Calculated properties

When the gas-phase reaction [GaMe2(SMe)]2 → 2 GaMe2(SMe) is calculated with a collision-limit estimate on ωB97M(2)//PBE0-D3(BJ) (remark: not checked against measurements), the log10 of an upper bound on the high-pressure rate constant in s⁻¹ at 200 °C is 4.6, the log10 of an upper bound on the high-pressure rate constant in s⁻¹ at 300 °C is 7.2 and the log10 of an upper bound on the high-pressure rate constant in s⁻¹ at 400 °C is 9.0.

When the gas-phase reaction IrCl(CO)2 → IrCl(CO) + CO is calculated with a collision-limit estimate on ωB97M-V//PBE0-D3(BJ) (remark: not checked against measurements; unsure, as CCSD(T) disagrees; spin-orbit coupling is treated only roughly), the log10 of an upper bound on the high-pressure rate constant in s⁻¹ at 200 °C is -6.9, the log10 of an upper bound on the high-pressure rate constant in s⁻¹ at 300 °C is -2.7 and the log10 of an upper bound on the high-pressure rate constant in s⁻¹ at 400 °C is 0.3.

We ran a collision-limit estimate on PBE0-D3(BJ) on the gas-phase reaction Pd(nacnac)2 → Pd(nacnac) + nacnac (nacnac: N,N'-dimethyl-2,4-pentanediiminato) (remark: not checked against measurements) and found that its log10 of an upper bound on the high-pressure rate constant in s⁻¹ at 200 °C is -9.2, its log10 of an upper bound on the high-pressure rate constant in s⁻¹ at 300 °C is -3.5 and its log10 of an upper bound on the high-pressure rate constant in s⁻¹ at 400 °C is 0.4.

When the gas-phase reaction [IrCl(PF3)2]2 → 2 IrCl(PF3)2 is calculated with a collision-limit estimate on PBE0-D3(BJ) (remark: not checked against measurements), the log10 of an upper bound on the high-pressure rate constant in s⁻¹ at 200 °C is -2.8, the log10 of an upper bound on the high-pressure rate constant in s⁻¹ at 300 °C is 1.1 and the log10 of an upper bound on the high-pressure rate constant in s⁻¹ at 400 °C is 3.9.

We ran a collision-limit estimate on r²SCAN-D4//PBE0-D3(BJ) on the gas-phase reaction AuMe(NCMe) → AuMe + MeCN (NCMe: acetonitrile) (remark: not checked against measurements) and found that its log10 of an upper bound on the high-pressure rate constant in s⁻¹ at 200 °C is 4.5, its log10 of an upper bound on the high-pressure rate constant in s⁻¹ at 300 °C is 6.7 and its log10 of an upper bound on the high-pressure rate constant in s⁻¹ at 400 °C is 8.2.

We ran a collision-limit estimate on ωB97M-V//PBE0-D3(BJ) on the gas-phase reaction Al(nBu)Cl2 → AlCl2 + nBu (remark: not checked against measurements) and found that its log10 of an upper bound on the high-pressure rate constant in s⁻¹ at 200 °C is -18.1, its log10 of an upper bound on the high-pressure rate constant in s⁻¹ at 300 °C is -11.4 and its log10 of an upper bound on the high-pressure rate constant in s⁻¹ at 400 °C is -6.7.

When the gas-phase reaction CrF2 → CrF + F is calculated with a collision-limit estimate on r²SCAN-D4//PBE0-D3(BJ) (remark: not checked against measurements), the log10 of an upper bound on the high-pressure rate constant in s⁻¹ at 200 °C is -38.8, the log10 of an upper bound on the high-pressure rate constant in s⁻¹ at 300 °C is -29.3 and the log10 of an upper bound on the high-pressure rate constant in s⁻¹ at 400 °C is -22.5.

When the gas-phase reaction SnMe3(iPr) → SnMe3 + iPr is calculated with a collision-limit estimate on ωB97M-V//PBE0-D3(BJ) (remark: not checked against measurements), the log10 of an upper bound on the high-pressure rate constant in s⁻¹ at 200 °C is -9.0, the log10 of an upper bound on the high-pressure rate constant in s⁻¹ at 300 °C is -4.0 and the log10 of an upper bound on the high-pressure rate constant in s⁻¹ at 400 °C is -0.5.